DFT results

Task: estimate the r²SCAN+rVV10 result for tin-119 Mössbauer spectra of Sn4BiTe7 in P-3m1, No. 164.
Answer: site-averaged isomer shift δIS (CaSnO3 or SnO2 reference) 2.78 mm/s

Q: What does r2SCAN give for Ir6TaSc5 in Immm, No. 71?
A: The V/N is 16.6 A^3/atom.

Q: What does r2SCAN give for AlMn5Ti2B2 in P4/mbm, No. 127?
A: The per-atom electron population of the occupied Ti(3d) states is 2.9, the normalized first moment of the occupied Ti 3d projected density of states about EF is -1.93 eV, the per-atom electron population of the occupied Mn(3d) states is 5.8, the normalized first moment of the occupied Mn 3d projected density of states about EF is -2.33 eV, the per-atom electron population of the occupied Al(3p) states is 2.6 and the normalized first moment of the occupied Al 3p projected density of states about EF is -3.27 eV.

Task: estimate the r2SCAN result for In2Zn2Sr3Ge4 in P-3m1, No. 164.
Answer: C11 119 GPa, C12 26.3 GPa, C13 24.2 GPa, C33 73.4 GPa, C44 29.4 GPa and C14 -1.5 GPa

Task: estimate the r2SCAN result for UAcCe2S8 in Pmmm, No. 47.
Answer: V/N 24.4 A^3/atom

Task: estimate the r²SCAN+U+rVV10 shifted to the HSE06 gap result for CsGeVI6 in C2.
Answer: long-wavelength refractive index 2.44, high-frequency dielectric constant 5.97, refractive index at a wavelength of 589 nm 2.36, long-wavelength birefringence 0.436, birefringence at 589 nm 0.061 and direct absorption edge (α = 1 μm⁻¹) 0.66 eV

Task: estimate the r²SCAN+rVV10 result for CdCuCsCl6 in P312, No. 149.
Answer: density-of-states mass of conduction electrons 15 mₑ, CB effective density of states at 300 K 1.5e+21 per cm³, energy offset of the next same-spin conduction band 0.03 eV, valence-band hole effective mass 10 mₑ, mh* (DOS) 18 mₑ and effective density of states at the valence band edge at 300 K 1.8e+21 per cm³

Q: What does r2SCAN give for Li2ScPuSe4 in P2/m?
A: The scandium site moment is 0.03 μ_B and the plutonium site moment is 4.77 μ_B.

Q: What does r²SCAN+rVV10 give for Bi3CeRb3S8 in R-3m, No. 166?
A: The m* of holes parallel to the (001) plane is 1.0 mₑ and the hole effective mass along the c axis is 4.3 mₑ.

Task: estimate the r2SCAN result for SnGeO4 in I41md.
Answer: conduction-band effective mass 0.24 mₑ

Task: estimate the r²SCAN+rVV10 result for InP2S6 in R3, No. 146.
Answer: average Bader volume of In 15.5 Å³, average Bader volume of P 10.7 Å³ and average Bader volume of S 27.9 Å³

Task: estimate the r2SCAN result for Nb2VIr in Ama2.
Answer: average Bader volume of Nb 14.5 Å³, average Bader volume of V 11.2 Å³ and average Bader volume of Ir 23.5 Å³